{"formula": "trigonal CsGaAsH", "sg": "P3m1", "xc": "PET-OMat-S (machine-learned potential)", "C44 [GPa]": 18.16, "Poisson's ratio (Voigt–Reuss–Hill average)": 0.251, "longitudinal sound velocity vl (polycrystalline) [km/s]": 3.375, "shear sound speed (polycrystalline) [km/s]": 1.947, "Debye temperature from elastic constants [K]": 218.2}
{"formula": "orthorhombic Sb₄Se₃", "sg": "Pnma", "case": "at p = 1.5 GPa", "xc": "TASK", "computed band gap [eV]": 1.4}